GAM run on Bi3SbS4Te2 in Cm (remark: doubtful: it includes the strain energy of another functional's geometry) finished: energy of mixing from Bi2S2Te and Sb2S2Te in the R3m structure = -10.96 meV/atom